BaSr3O4(310) in #221 by r2SCAN -> surface energy 0.70 J/m2
Sc5O7 in C2/m, (20-3) surface by r2SCAN -> surface energy 1.27 J/m2
Mn3Ga2Al(110) in #123 by r2SCAN -> surface energy 1.46 J/m2
wurtzite-derived Mg2SbN3(100) in #36 by r2SCAN -> surface energy 1.41 J/m2
SbAsSe3(101) in #62 by r²SCAN+rVV10 -> surface energy 0.30 J/m2
Bi2IrO6(110) in #136 by r2SCAN -> surface energy 0.44 J/m2
ScHf3Co8(11-20) in #160 by r2SCAN -> surface energy 2.53 J/m2
PdTl2(332) in #140 by r2SCAN -> surface energy 0.54 J/m2
orthorhombic perovskite KNbO3(031) by r²SCAN+rVV10 -> surface energy 1.18 J/m2
Cu2MgSnTe4(112) in #121 by r2SCAN (remark: may be polar) -> surface energy 0.38 J/m2
NaInSn2(011) in #19 by r2SCAN -> surface energy 0.51 J/m2
Sr2ZnIrO6(101) in #87 by r2SCAN (remark: may be polar) -> surface energy 1.27 J/m2